Calculated properties

crystal; case; method; remark; result
AlN(10-10) clean surface; "reaction N2H4(g) → NH2* + NH2* (dissociative adsorption; NH2 goes to the Al atom and NH2 to the N atom) at two bonded surface atoms (bare Al and bare N), 1.23 nm² supercell"; transition-state theory on RPBE//r2SCAN+rVV10; "r2SCAN+rVV10 missed its lab check on barriers; a lower path may exist; a spin crossing wasn't calculated; one fragment hasn't reached its own site"; "log10 k_ads→TS (k in s⁻¹) at 1100 °C 11.4; log10 k_ads→TS (k in s⁻¹) at 1350 °C 12.0; log10 k_ads→TS (k in s⁻¹) at 1600 °C 12.5"
bare Si0.5Ge0.5(100) in the p(2×2) buckled-dimer reconstruction; "etch step (*Ge)(*GeCl)(*Si)SiCl → (*Ge)(*Si)SiCl2 + *Ge (Cl moving from its neighbour; once the site has reacted with 1 Cl2), cell area 1.22 nm²"; transition-state theory on HSE06-D3(BJ)//r2SCAN+rVV10; "r2SCAN+rVV10 missed its lab check on barriers; one random arrangement of the alloy"; "log10 of the barrier-crossing rate constant in s⁻¹ at 25 °C -9.1; log10 of the barrier-crossing rate constant in s⁻¹ at 250 °C 0.4; log10 of the barrier-crossing rate constant in s⁻¹ at 600 °C 5.4"
α-cristobalite SiO2(101) slab with 4.9 single Si–OH groups per square nanometer of surface; "reaction Ge-O-H* + ZrCl4 → Ge-O-ZrCl3* + HCl (next cycle's ligand exchange; following O-H* + GeCl4 → O-GeCl3* + HCl and then O-GeCl3* + H2O → O-GeCl2(OH)* + HCl and then O-GeCl2(OH)* + H2O → O-GeCl(OH)2* + HCl and then O-GeCl(OH)2* + H2O → O-Ge(OH)3* + HCl; the grafted Ge is bonded to one O of the surface), cell area 1.63 nm²"; transition-state theory on HSE06-D3(BJ)//r2SCAN+rVV10; "r2SCAN+rVV10 missed its lab check on barriers; a lower path may exist; the products lie above the transition state"; "log10 surface reaction rate constant (s⁻¹, from the adsorbed state, 100 °C) 0.2; log10 surface reaction rate constant (s⁻¹, from the adsorbed state, 200 °C) 2.8; log10 surface reaction rate constant (s⁻¹, from the adsorbed state, 300 °C) 4.5; log10 surface reaction rate constant (s⁻¹, from the adsorbed state, 400 °C) 5.7"
β-phase Si3N4(0001) with surface group densities of 6.0 nm⁻² (NH2) and 6.0 nm⁻² (NH); "reaction N-SiH(NMe2)2* + NH2 → N-SiH(NH2)(NMe2)* + NMe2 (ligand's substitution by a radical; following N-H* + SiH(NMe2)3 → N-SiH(NMe2)2* + HNMe2; the grafted Si is bonded to one NH of the surface), 1.50 nm² supercell"; transition-state theory on r2SCAN+rVV10; "not checked against measurements; a barrierless path may exist; an electron probably moves on adsorption; the surface has already gained unpaired spins"; "log10 k_ads→TS (k in s⁻¹) at 100 °C 6.7; log10 k_ads→TS (k in s⁻¹) at 200 °C 8.1; log10 k_ads→TS (k in s⁻¹) at 300 °C 9.0; log10 k_ads→TS (k in s⁻¹) at 400 °C 9.7"
hydroxylated monoclinic-phase HfO2 (-111), OH site density 2.3 per nm² terminal plus 2.3 per nm² bridging; reaction O-H* + FeCp2 → O-Fe(C5H5)* + CpH (first ligand exchange), 1.31 nm² supercell; transition-state theory on r2SCAN+rVV10; "this method missed its lab check on barriers; a spin crossing wasn't calculated; its electronic state is in doubt; the path was followed in a higher electronic state"; "log10 k_ads→TS (k in s⁻¹) at 100 °C -12.7; log10 k_ads→TS (k in s⁻¹) at 200 °C -7.2; log10 k_ads→TS (k in s⁻¹) at 300 °C -3.6; log10 k_ads→TS (k in s⁻¹) at 400 °C -1.0"
bare bixbyite-type Y2O3(111); ligand transfer O* + SO2Cl2 → O-SO2Cl* + Cl*, which hands Cl to a top Y atom (originally bonded to 5 O), 1.94 nm² supercell; transition-state theory on HSE06-D3(BJ)//r2SCAN+rVV10; "not checked against measurements; a barrierless path may exist; a higher saddle may lie on the way; the saddle covers only a later part of the step"; "log10 k_ads→TS (s⁻¹) at 150 °C, adsorbed state as reactant 8.9; log10 k_ads→TS (s⁻¹) at 250 °C, adsorbed state as reactant 9.6; log10 k_ads→TS (s⁻¹) at 350 °C, adsorbed state as reactant 10.2"
H/Si(100)-(2×1) with one H at each end of every dimer; reaction Si-H* + BEt3 → Si-BEt2* + C2H6 (ligand exchange on a hydrogen-ended surface), cell area 1.18 nm²; transition-state theory on HSE06-D3(BJ)//r2SCAN+rVV10 with a CCSD(T) cluster correction; not checked against measurements; "log10 surface reaction rate constant (s⁻¹, from the adsorbed state, 100 °C) -2.6; log10 surface reaction rate constant (s⁻¹, from the adsorbed state, 200 °C) 0.6; log10 surface reaction rate constant (s⁻¹, from the adsorbed state, 300 °C) 2.6; log10 surface reaction rate constant (s⁻¹, from the adsorbed state, 400 °C) 4.1"
a-Si2N2O (1.7 NH2 nm⁻², 3.4 OH nm⁻², 3.4 NH nm⁻²); etch step (*NH)2(*O)SiF + HF(g) → (*NH)2SiF2 + *OH (HF breaking the Si-O back bond), Si–F = 1.59 Å, Si–O = 1.64 Å and Si–N = 1.69/1.71 Å at the reacting Si before scission of its 1.64 Å bond, 1.18 nm² supercell; transition-state theory on r2SCAN+rVV10; "this method missed its lab check on barriers; a higher saddle may lie on the way; its edge-sharing tetrahedra may be unusually reactive; one patch of a glass that a learned potential made; one site of one small amorphous model; the surface is metastable, as it has a lower form"; "log10 of the elementary-step rate constant in s⁻¹ from the adsorbed state at T = 25 °C -18.3; log10 of the elementary-step rate constant in s⁻¹ from the adsorbed state at T = 250 °C -4.9; log10 of the elementary-step rate constant in s⁻¹ from the adsorbed state at T = 600 °C 2.3"